When Heusler Cu2ZrAl is calculated with linear response in r2SCAN, the electron-phonon coupling λ is 0.38.

When NbPt6Ga [P4/mmm] is calculated with linear response in r2SCAN, the electron-phonon coupling λ is 0.14.

When Y3ZnS2 [Cmcm] (spin-orbit: if heavy) is calculated with linear response in r2SCAN, the electron-phonon coupling λ is 0.55.

When Nb2CuSi2 [Immm] is calculated with linear response in r2SCAN, the electron-phonon coupling λ is 0.37.

When HfTi5N5 [C2/m] is calculated with linear response in r2SCAN, the electron-phonon coupling λ is 0.52.

We ran linear response in r2SCAN on Sc2Zn15Al2 [R-3m] and found that its electron-phonon coupling λ is 0.28.

We ran linear response in r2SCAN on LaMgAl3 [I4mm] (spin-orbit: if heavy) and found that its electron-phonon coupling λ is 0.35.

We ran linear response in r2SCAN on Ti5O [C2/c] and found that its electron-phonon coupling λ is 0.46.